Computed values

[HSE06 on r²SCAN geometries] amorphous indium-zinc oxide (1:5 In:Zn), O atom (bonded to 2 In and 2 Zn; 3.92 Å from the defect) at interstitial H (charge +1; as a hydroxyl; nearest metals Zn at 2.3 Å, Zn at 2.4 Å, In at 2.5 Å, In at 2.7 Å and Zn at 2.9 Å) (remark: such values missed their lab check; a learned potential made the glass): C_Q(¹⁷O) = -1.81 MHz
[r²SCAN+rVV10] a free-standing (11-20) film of 4 cation layers cut from α (corundum, R-3c) Ga2O3, indexed on a 5.0 × 5.0 × 13.4 Å cell, bare (remark: not checked against measurements; the k-mesh can miss a band edge): depth of the bulk conduction band minimum below the mean vacuum level of the two faces = 4.87 eV
[PBEsol on rescaled r²SCAN geometries] Pt2Si (I4/mmm), free-standing 0.7 nm thick (001) film, 5 atomic layers, both faces Si-terminated, 300 K, current along [010] (remark: not checked against measurements): ballistic electrical conductance per unit transverse length = 5.82 G₀/nm, ballistic conductance per unit area = 0.651 ×10¹⁵ S/m², ballistic conductance per unit area normalised by its bulk value = 1.30, (σ/τ)/(σ/τ)_bulk at equal constant τ = 0.768
[LAK with a full core hole on r²SCAN geometries] InGaZnO4 (amorphous, low density, 5.24 g/cm³), O atom (neighbours Ga at 1.75 Å (which has 3 O), Zn at 1.98 Å (5 O), Zn at 2.01 Å (4 O); 3.06 Å from the defect) at an O vacancy (charge +2; the missing O was bonded to 2 Ga and 1 Zn; nearest metals Ga at 2.3 Å, Ga at 2.8 Å, Zn at 3.4 Å and In at 4.0 Å) (remark: such values missed their lab check; a learned potential made the glass): O K-edge XAS onset shift vs. the same atom in the defect-free structure = -2.09 eV, O K-edge XANES centroid shift (same atom, with defect minus without) = -0.46 eV
[r²SCAN+rVV10] pristine Rh(111), band of the Rh-C stretch of C bonded to Ni, O and Rh (mixed with the skeletal bend at Ni bonded to three C and three Rh; one mode per cell) at the reacting site after the step Ni(CO)4 → Ni(CO)3* + CO*, A_cell = 1.0 nm² (remark: not checked against measurements; the product may have lower forms): per-cell infrared absorption intensity for light polarized normal to the surface = 1.8 km/mol
[HSE06] alpha-quartz SiO2 (P3221), F on O's site next to S on O's site, charge 0, spin 1/2, about C1 symmetry, nucleus: O with 2 Si at 1.60 to 1.61 Å, 2.97 Å from the atom with the most spin (remark: this charge is never the stable one): isotropic part of the ¹⁷O hyperfine tensor = -54.6 MHz, anisotropic part b of the ¹⁷O hyperfine interaction (A∥ = a_iso + 2b) = -6.91 MHz, e²qQ/h for ¹⁷O = -5.75 MHz, η = 0.03, net unpaired spin inside the atomic Voronoi polyhedron = 0.081 electrons, s-projected spin magnetization within the atom's PAW sphere = 0.006 electrons
[HSE06 ΔSCF on r²SCAN geometries] amorphous 3:2:1 indium-gallium-zinc oxide, Zn atom (neighbours O at 1.98, 2.01, 2.04, 2.12 and 2.22 Å; nearest metal In at 3.06 Å), melt-quench model no. 6, without defects (remark: not checked against measurements; a learned potential made the glass): Zn 2p BE shift vs. mean Zn BE of the defect-free film = -0.47 eV
[HSE06] ferroelectric orthorhombic HfO2, aluminum dopant on a hafnium site adjacent to an aluminum dopant on a hafnium site, charge -1, spin 1/2, about C1 symmetry, nucleus: Hf with 7 O at 2.03 to 2.30 Å, 2.2 Å from the atom with the most spin (remark: this charge is never the stable one; the electron may be partly the host's own; the isotropic part lacks core polarization): A_iso(¹⁷⁷Hf) = -11.5 MHz, axial part (A∥ − A_iso)/2 of the ¹⁷⁷Hf hyperfine tensor = -0.38 MHz
[r²SCAN with a full core hole] amorphous 2:3:1 indium-gallium-zinc oxide, O atom (neighbours Ga at 1.88 Å (which has 5 O), Ga at 1.89 Å (5 O), In at 2.21 Å (6 O)), quenched structure 6, no defects, broadening of 1 eV, energy axis shifted so the ZnO peak matches experiment (remark: not checked against measurements; a learned potential made the glass): O K-edge absorption cross section at the 1st of 2 peaks = 1.29 Mb, cross section at the 2nd of 2 maxima in the O K-edge NEXAFS = 0.70 Mb
[r²SCAN+rVV10] isolated Bi adatom on Pt(111) (remark: this method missed its lab check on metal adatoms; the program warned about an electronic state): adatom adsorption energy, E_ads = E(slab+atom) − E(slab) − E(atom) = -4.617 eV
[G0W0@ωB97X-D3(BJ)//ωB97X-D3(BJ)] gaseous Ge(hmds)(OH), name: (bis(trimethylsilyl)amido)(hydroxo)germanium: binding energy of occupied level 19, counted from the highest, with levels of like energy grouped = 17.5 eV
[PBEsol + harmonic transition-state theory on rescaled r²SCAN geometries and vibrations] NbB2 (P6/mmm), F_i diffusion, highest-D direction, (001) in-plane, exposed to HF and H2 each at 1 bar, Henrian behavior and no compound precipitation assumed (remark: not checked against measurements; the real crystal is probably full of vacancies, unlike this ideal one): log10 permeability in atoms/(m·s) at 100 °C = -74.3, log10 permeability in atoms/(m·s) at 400 °C = -33.5, log10 permeability in atoms/(m·s) at 800 °C = -14.6
[ωB97M-V//ωB97X-D3(BJ)] entrance-channel complex of the gas-phase RhCl3 + SiH3N(CH3)2 → Rh(N(CH3)2)Cl2 + SiH3Cl exchange reaction, singlet state (remark: not checked against measurements; a ground state's spin is unsure): H_rel (298 K, separated reactants as zero) = -179.0 kJ mol⁻¹
[r²SCAN with half a core hole] amorphous In-Ga oxide (In:Ga = 1:1), O atom (of a hydroxyl; neighbours In at 2.11 Å (which has 5 O), In at 2.12 Å (6 O); H at 0.973 Å; 0.97 Å from the defect) at interstitial H (charge +1; as a hydroxyl; nearest metals In at 2.7 Å, In at 2.7 Å, In at 2.8 Å, Ga at 3.0 Å and Ga at 3.4 Å) (remark: such values missed their lab check; a learned potential made the glass): O K-edge XAS onset shift vs. the same atom in the defect-free structure = 2.41 eV, O K-edge XANES centroid shift (same atom, with defect minus without) = 1.46 eV
[DD-r²SCAN] 4H-SiC (P63mc), beryllium dopant on a silicon site adjacent to an arsenic dopant on a silicon site, lowest-energy structure taken separately for each charge (remark: not checked against measurements): trace of the relaxation volume tensor for q = -1, E_F at the VBM = 1.0 Å^3, relaxation volume ΔV_rel of the -1 charge state, Fermi energy at the conduction band edge = 0.5 Å^3, gradient of formation energy against tensile biaxial strain, (001) plane, charge -1, p-type limit (E_F at VBM) = 6 meV/%, linear coefficient of E_f(ε) for uniaxial stress in the [100] direction, ε > 0 in tension, charge state -1, ε_F at the VBM = 2 meV/%
[transition-state theory with Eckart tunneling on PW6B95-D3(BJ)//ωB97X-D3(BJ)] the gas-phase ligand exchange Rh(EtCp)(CO)2 + AlH3 → RhH(CO)2 + AlH2(EtCp) (remark: not checked against measurements): log10 k at 100 °C (high-pressure limit, k in cm³ molecule⁻¹ s⁻¹) = -18.1, log10 k at 200 °C (high-pressure limit, k in cm³ molecule⁻¹ s⁻¹) = -15.9, log10 k at 300 °C (high-pressure limit, k in cm³ molecule⁻¹ s⁻¹) = -15.2, log10 k at 400 °C (high-pressure limit, k in cm³ molecule⁻¹ s⁻¹) = -14.9
[harmonic transition-state theory on RPBE//rev-vdW-DF2] loss of one O atom from adsorbed N2O to the Mo(110) surface, leaving N2* and O*, at a N(CH3)2 precoverage of 4.5 per nm², lateral cell area: 1.12 nm² (remark: the barrier may be far too high, as the path may not begin at the reactant's lowest pose; the barrier may be far too high, as the top wasn't joined to the reactant; any barrier to entering the layer is left out; no saddle, as the path falls straight to the products): common logarithm of the reaction probability per surface collision from the gas phase at 300 °C, layer blocking not included = -0.5
[r2SCAN] zincblende InP, hydrogen at an interstitial site adjacent to a sulfur dopant on a phosphorus site, charge 0, C3v symmetry, local vibrational mode: the 3rd highest of 4 found about its light atoms, 2-fold degenerate, in a phonon gap (remark: its lab check passed, but had no case like this; the structure may be metastable in r2SCAN): vibrational isotope shift Δν in the harmonic approximation with the defect's S changed from ³²S to ³⁴S = -6.3 cm⁻¹
[r²SCAN+rVV10] polar orthorhombic (Pca21) Hf0.5Zr0.5O2 with Al on 12.5% of the cation sites and compensating vacancies on 3.12% of the O sites, clamped to the polar phase's (001) plane at 0% biaxial strain, in its own lowest orientation, one quasi-random Hf14Zr14Al4O62 cell (remark: not checked against measurements; the best-oriented polar phase is strongly distorted): shortest lattice parameter of the pseudocubic cell = 4.997 Å, pseudocubic lattice parameter b_pc, with a_pc ≤ b_pc ≤ c_pc = 5.032 Å, longest cell edge in the pseudocubic setting = 5.228 Å
[HSE06 on r²SCAN+rVV10 geometries] polar Pca2₁ phase of HfO2 with 6.25 cat.% La and compensating vacancies on 1.56% of O sites, the La filling adjacent cation planes perpendicular to b in turn, stress-free conditions, Hf30La2O63 computational cell, concerted polarization reversal of the whole cell via the tetragonal state (remark: not checked against measurements; the tetragonal structure is distorted): switching barrier E_b = 66.0 meV per formula unit
[ωB97M-V//r²SCAN+rVV10] fluorinated (-111) facet of m-ZrO2 carrying 18.0 F per square nanometre, ligand transfer F* + TiCl4 → Cl* + TiFCl3, which hands Cl to a top Zr atom (originally bonded to 5 F and 3 O; already with 2 Cl in place of as many F), A = 1.33 nm² per surface cell (remark: r2SCAN+rVV10 missed its lab check on barriers; a lower path may exist; other bonds change too; the products lie above the transition state; the saddle covers only part of the step; the starting surface has a lower form; the surface is metastable, as it has a lower form): transition-state energy relative to the separated reactants = -0.43 eV
[RPBE on rescaled rev-vdW-DF2 geometries] H at a subsurface interstitial site of the Ni-terminated δ-phase Ni2Si(100) surface, lattice axes b < a < c, H coverage 9.6 nm⁻² (5 atoms per cell), most weakly bound adatom in its most stable site between 2.15 and 4.3 Å deep, other adatoms remaining on the surface (remark: the same calculation in rev-vdW-DF2 missed its lab check on pure metals; reference state: metastable, as a structure with two adatoms bonded lies lower): energy relative to adsorbed H = 1.05 eV
[rev-vdW-DF2] Ru(CH3NC(CH3)NCH2)(Me-amd)(CO)2 adsorbed on Ru(0001) precovered with 12.6 Si per nm², 1.59 nm² cell, Me-amd: N,N'-dimethylacetamidinate (remark: the surface itself rearranges; the layer rearranges into a higher form than its reference, and a lower one may exist; an adsorbed state may be short-lived; the layer has a lower arrangement that the search missed; the search may have missed a lower arrangement of the layer): minimum bond length from adsorbed-species ruthenium to surface silicon = 2.53 Å, minimum bond length from adsorbed-species carbon to surface silicon = 1.96 Å, minimum bond length from adsorbed-species nitrogen to surface silicon = 1.80 Å, longest Ru-N bond length in the adsorbate = 2.17 Å, longest C-N bond length in the adsorbate = 1.50 Å, max. C-C bond length (adsorbate) = 1.52 Å
[PW6B95-D3(BJ)//ωB97X-D3(BJ)] reactant complex of the gas-phase ligand exchange Ti(N(CH3)2)2Cl2 + Al(CH3)3 → Ti(N(CH3)2)(CH3)Cl2 + Al(N(CH3)2)(CH3)2, singlet state (remark: not checked against measurements): H_rel (298 K, separated reactants as zero) = -77.6 kJ mol⁻¹
[r²SCAN+rVV10] ordered GeSe0.25S0.75 (P-1), copper dopant on a germanium site, at the 2i position of the ordered alloy, a site surrounded by 2 S and 1 Se atoms at 2.48 Å on average: QTAIM charge of the Cu atom with the defect in the 0 charge state = 0.55 e, QTAIM charge of the Cu atom with the defect in the -1 charge state = 0.45 e, QTAIM charge of the Cu atom with the defect in the -3 charge state = 0.27 e
[rev-vdW-DF2 with HSE06 band edges] hexagonal CdS, silver at an interstitial site, chemical potentials referenced to the elemental phases (remark: a lower state may be missing; not checked against measurements): midgap formation energy = 0.87 eV, most stable charge state with the Fermi level at midgap = 1 e
[PBEsol on HSE06 geometries] hexagonal La2O3, cobalt dopant on a lanthanum site, charge -1, spin 3/2, about C3v symmetry, nucleus: Co with 4 O at 2.00 to 2.08 Å, part of the defect and with the most spin (remark: transition-metal guests' couplings missed their lab check; the orbital term is left out, and may be large): ⁵⁹Co Fermi contact coupling constant = -82.5 MHz, ⁵⁹Co dipolar hyperfine term A_dip (A_∥ = A_iso + 2A_dip) = -53.7 MHz
[r²SCAN-D4//ωB97X-D3(BJ)] the product complex of the gas-phase protolysis HfH2Cl2 + H2 → HfH3Cl + HCl, singlet (remark: not checked against measurements): H_rel (298 K, separated reactants as zero) = 185.1 kJ mol⁻¹
[r2SCAN] NbN (P-6m2), vacancy-mediated zirconium diffusion, substituting for Nb, as a complex with a vacant Nb site: Q_Bader(Zr), lowest-energy state = 1.92 e, magnetic moment of Zr in the lowest-energy state = 0 μ_B, ΔV_rel (ground state) = -2.2 Å^3, minimum Zr-N distance in the ground state = 2.22 Å, minimum Zr-Nb distance in the ground state = 2.88 Å
[HSE06 on r²SCAN+rVV10 geometries] wurtzite AlN with Ca on 2.08% of the cation sites and O on 2.08% of the anion sites, stress-free, one quasi-random Al47CaN47O cell, uniform polarization reversal through the layered hexagonal structure: theoretical band gap (at the transition state) = 4.53 eV
[HSE06 ΔSCF on r²SCAN geometries] amorphous In-Ga oxide (In:Ga = 3:1), In atom (with a share of the trapped electrons; neighbours O at 2.07, 2.13, 2.15 and 2.45 Å; nearest metal In at 2.91 Å; 2.76 Å from the defect) at interstitial H (charge -1; as a hydroxyl; nearest metals Ga at 2.7 Å, Ga at 2.7 Å, In at 2.8 Å, In at 2.8 Å and Ga at 3.2 Å) (remark: not checked against measurements; a learned potential made the glass; metals trap two of the electrons, and in HSE06 such forms are almost never as stable as charge +1; includes a lasting rearrangement of the glass; without the cell's charged background, about 0.2 eV higher per unit of positive charge): In 3d BE shift vs. mean In BE of the defect-free film = -0.30 eV
[r²SCAN on r²SCAN+rVV10 geometries] free-standing GeO2(110) thin film (rutile, P42/mnm, 6 cation layers), p(2×1), clean surfaces, 2 Al on Ge sites plus 1 O vacancy per 36 Å², dopants one cation layer below the surface (remark: not checked against measurements): solution energy (taking up corundum and giving off rutile GeO2) = 0.565 eV per Al, change in vacuum-level offset upon doping (face nearer the dopants minus far face) = -2.19 eV